Calculated properties

crystal; symmetry; case; functional; remark; result
gaseous BH(OtBu); -; name: (tert-butoxo)hydridoboron; ωB97X-D3(BJ); -; ZPE 3.738 eV
orthorhombic O3PbZr; -; Sn(Pb) defect, 4g Wyckoff position, first coordination shell of 4 oxygen atoms at an average distance of 2.50 Å; DD-RSH-CAM; "a charge may not be stable; the carriers may be the host's own"; "transition level (0/2−) above E_v 4.18 eV; transition level (0/2−) below E_c 0.20 eV"
layered hexagonal (held flat) AlN with In on 8.33% of the cation sites; -; clamped to the wurtzite phase's (0001) plane at +3% biaxial strain, one quasi-random Al44In4N48 cell; LDA; not checked against measurements; energy referenced to the wurtzite film 232.7 meV per formula unit
NbPtSi; Pnma, no. 62; structure optimized with r2SCAN, axes chosen so that c > a > b; HSE06 + Boltzmann transport with a constant relaxation time; the same calculation in r2SCAN missed its lab check on Hall coefficients for a constant mean free path; "weak-field ordinary Hall coefficient at 295 K with the magnetic field along the a axis -2.68 ×10⁻¹⁰ m³/C; ordinary low-field Hall coefficient R_H for B ∥ b at 295 K (negative for electrons) -6.92 ×10⁻¹⁰ m³/C; ordinary weak-field Hall coefficient at 295 K with the field along the c axis (negative for electron-like carriers) 0.986 ×10⁻¹⁰ m³/C; ordinary R_H at 295 K (low-field limit, directional average, negative if electron-like) -2.87 ×10⁻¹⁰ m³/C"
am-InGaZnO4; -; "O atom (bonded to 1 In and 2 Ga; 3.13 Å from the defect) at an O vacancy (charge 0; the missing O was bonded to 3 In and 1 Zn; nearest metals In at 1.3 Å, In at 2.1 Å, Zn at 2.2 Å, In at 2.9 Å and Ga at 3.0 Å)"; r2SCAN; "not checked against measurements; a learned potential made the glass; with the core hole its sign may differ"; "initial-state oxygen 1s core-electron binding energy minus its mean value in the film without defects 0.21 eV; initial-state chemical shift of the O 1s XPS binding energy from the same atom's defect-free value 0.09 eV"
gaseous Ir(acac)(cod); -; name: (acetylacetonato)(1,5-cyclooctadiene)iridium; binary-encounter-Bethe (BEB) theory on Hartree-Fock orbitals with an ωB97M-V threshold; "not checked against measurements; Hartree-Fock's electronic state may differ from DFT's"; "electron-impact total ionization cross section (TICS) at 50 eV 37.2 Å²; electron-impact total ionization cross section (TICS) at 70 eV 39.7 Å²; electron-impact total ionization cross section (TICS) at 100 eV 39.0 Å²; electron-impact total ionization cross section (TICS) at 200 eV 31.4 Å²; electron-impact total ionization cross section (TICS) at 500 eV 18.6 Å²; electron-impact total ionization cross section (TICS) at 1000 eV 11.3 Å²"
hydrolysis of the Ge–Si bond in the SiGe cluster model GeH(SiH3)F-SiH3 by H2O in aqueous solution; -; direct mechanism in pure water, no adduct, 3 extra explicit H2O, alternative to the lowest-energy path found; LC-ωPBE-D3(BJ)/SMD//B3LYP-D4; "this method missed its lab check; ωB97M-V's barriers for Ge and SiGe are far above those from measured etch rates"; Gibbs free energy barrier at 25 °C (largest rise from the reactants or any preceding minimum) 174.1 kJ mol⁻¹
dissociation of adsorbed AlBr into adsorbed Al and Br on Mo(321); -; -; harmonic transition-state theory on r2SCAN+rVV10//rev-vdW-DF2; the same calculation in rev-vdW-DF2 missed its lab check on barriers; "log₁₀ of the forward rate constant k_f (s⁻¹) at 200 °C 11.1; log₁₀ of the forward rate constant k_f (s⁻¹) at 300 °C 11.3; log₁₀ of the forward rate constant k_f (s⁻¹) at 400 °C 11.4; log10 k_b (s⁻¹ per site, unit coverages) at 300 °C 7.5; reactive sticking coefficient at 300 °C (log10) 0.0"
gaseous Zr(OtBu)⁺; -; triplet, cation of: (tert-butoxo)zirconium; ωB97M-V//ωB97X-D3(BJ); the singlet is spin-contaminated, so the true gap is probably about twice this; ΔE_elec(singlet − triplet) 0.16 eV
amorphous Al2O3 with 7.2 OH/nm²; -; full inhibitor layer of (3-aminopropyl)triethoxysilane (bound by APTES + OH* → SiC9H22NO3* + H2O), inhibitor coverage 2.7 nm⁻² (molecules), 1.11 nm² cell; r2SCAN+rVV10; "another form of the layer is likelier; one patch of a glass that a learned potential made; some protons have moved; the full layer is unfavourable at 200 °C and 100 Pa; the slab has a lower form"; "largest opening diameter after removal of the most weakly bound molecule 2.7 Å; covered area fraction (van der Waals spheres) 1; D_max of the openings in the layer 0.3 Å; mean molecular height above the surface, measured to the topmost atom 8.0 Å"
a Si dangling bond (backed by two Si and one O) near the interface of HfSiO4 on Si(001); -; 0.6 Å into the Si from interface 2, the lower (001) face of Si against HfSiO4, total charge 0, reaction: Si• + H2O → Si-OH + H; LC-ωPBE; "one path at one site in one model; the bonds that change differ from those named; the released atom ends up bonded, not free; the products have a lower arrangement; not checked against measurements"; energy change from the isolated neutral dangling bond and gaseous H2O to the final state -0.22 eV
a-In–Ga–Zn–O with cation ratio In:Ga:Zn = 1:2:1; -; "O atom (bonded to 1 In and 2 Ga; 3.95 Å from the defect) at an O vacancy holding one H (charge -1; as H on metal; the missing O was bonded to 1 Ga and 3 Zn; nearest metals Zn at 1.7 Å, Zn at 1.8 Å, Zn at 2.3 Å, Ga at 2.8 Å and In at 3.5 Å)"; HSE06 on r2SCAN geometries; "such values missed their lab check; a learned potential made the glass; metals trap two of the electrons, and in HSE06 such forms are almost never as stable as charge +1"; C_Q(¹⁷O) 6.01 MHz
ZrO2 with the monoclinic P21/c structure, Sc acceptors on 6.25% of the cation sublattice, O-site vacancies (1.56%) providing charge compensation; -; in-plane lattice fixed to the polar phase's (111) plane at +3% biaxial strain, most stable orientation of this phase, one Zr30Sc2O63 special quasirandom structure; PBEsol; "not checked against measurements; the polar phase is strongly distorted"; energy referenced to the polar Pca21 film -43.4 meV per formula unit
bare AlN(10-10); -; "O atom (in CHO2; bonded to C, and to Al of the surface; one of 2 alike) of reacted HCOOH (split into CHO2 (on Al) and H (on N)), coverage 1.08 per nm²"; HSE06 ΔSCF on r2SCAN+rVV10 geometries; "not checked against measurements; other products may be lower; less sure, as electrons probably drifted into a level that the hole pulls down"; O 1s core-level shift (CLS) from the line of O bound to C in gas-phase HCOOH -0.79 eV
reaction MoH(NH2)Cp2* → MoHCp2* + NH2* on Mo/N-terminated β-Mo2N(001); -; -; rev-vdW-DF2; -; "breaking Mo-N bond distance at the TS 2.78 Å; ν‡ (magnitude of the imaginary frequency, fixed slab) 289 1/cm; net Bader charge of the adsorbate at the transition state -1.27 e; zero-point energy correction to the forward activation energy -0.07 eV"
initially bare Ge(100), with buckled dimers (p(2×2)), after adsorbing 4.7 Br per nm²; -; removal of one surface atom as GeBr4(g), 1.28 nm² cell; rev-vdW-DF2//r2SCAN+rVV10; "not checked against measurements; an upper bound"; energy cost of removal at the easiest site found, with any ligands abstracted from the surface 3.96 eV